Computed values

Task: estimate the DFT-LDA result for InTiP₂ in P4/mmm (on the lattice of ScInP2).
Answer: computed band gap 0.00 eV